{"formula": "C₂H₅* on Mo(110)", "case": "1.12 nm² cell", "xc": "RPBE//rev-vdW-DF2", "remark": "a forced packing, past saturation", "average formation energy per adsorbate at a coverage of 9.8 nm⁻², relative to gas-phase CH₄ and H₂ [eV]": 2.81}
{"formula": "an adlayer of CH3O on Rh(111)", "case": "1.01 nm² cell", "xc": "RPBE//rev-vdW-DF2", "mean formation energy per adsorbate at 7.9 per nm², referenced to CH₄(g), H₂O(g) and H₂(g) [eV]": 2.00, "mean formation energy per adsorbate at 8.9 per nm², referenced to CH₄(g), H₂O(g) and H₂(g) [eV]": 2.17, "mean formation energy per adsorbate at 9.9 per nm², referenced to CH₄(g), H₂O(g) and H₂(g) [eV]": 2.45}
{"formula": "adsorbed layer of C atoms on Ru(101̄5)", "case": "1.35 nm² cell", "xc": "RPBE//rev-vdW-DF2", "remark": "the surface itself rearranges; may be far too high, as forms that rebuild the surface were set aside", "average formation energy per adsorbate at a coverage of 14.0 nm⁻², relative to gas-phase CH₄ and H₂ [eV]": 2.30}
{"formula": "an adlayer of atomic C on Si/Ti-terminated C54-TiSi2(131) (axes a < b < c)", "case": "1.11 nm² cell", "xc": "RPBE//rev-vdW-DF2", "remark": "not checked against measurements; the surface itself rearranges; lies above a mixture of thinner and denser layers in rev-vdW-DF2; may be far too high, as forms that rebuild the surface were set aside", "average formation energy per adsorbate at a coverage of 9.0 nm⁻², relative to gas-phase CH₄ and H₂ [eV]": 2.34}